First-principles data

| formula | space group | case | theory | remark | E_form [eV per atom] |
|---|---|---|---|---|---|
| barium aluminum zirconium oxide BaAl2ZrO6 | #11 | - | DFT (PBEsol) | - | -2.94 |
| yttrium scandium nitride YSc5N6 | #164 | - | WC | doubtful: it includes the strain energy of another functional's geometry | -2.01 |
| lead zirconium oxide Pb3Zr2O7 | #139 | - | DFT (r2SCAN) | - | -2.38 |
| cobalt gold antimonide Co3Au3Sb2 | #99 | - | PET-OMat-S (machine-learned potential) | - | 0.16 |
| Zn3SeTe2 | #156 | - | DFT (PBEsol) | - | -0.47 |
| KLaSn2Se6 | P4/mmm | - | WC | doubtful: it includes the strain energy of another functional's geometry | -0.83 |
| cadmium zinc oxide Cd2ZnO3 | #99 | - | rev-vdW-DF2 | - | -0.96 |
| In2PSb | #156 | - | PET-OMAD-S (machine-learned potential) | - | -0.09 |
| Pb3ZnS2Se2 | I4/mmm | - | LAK | doubtful: it includes the strain energy of another functional's geometry | -0.62 |
| AlBN2 | #160 | - | DFT (PBEsol) | - | -1.06 |
| tungsten rhenium selenide WReSe4 | #187 | - | DFT (r2SCAN) | doubtful: it includes the strain energy of another functional's geometry | -0.33 |
| RhCoAl2 intermetallic | #12 | - | PET-OMat-S (machine-learned potential) | not the ground state | -0.49 |
| calcium titanium ruthenium oxide Ca2TiRuO6 | #87 | - | SevenNet-l3i5 (machine-learned potential) | - | -2.45 |
| VW2S4Se2 | - | two-dimensional crystal | RPBE | - | -0.71 |
| Ti2WNiSi4 | Pm | - | MACE-MPA-0 (machine-learned potential) | - | -0.45 |
| magnesium zinc telluride MgZnTe2 | #160 | - | DFT (PBEsol) | - | -0.59 |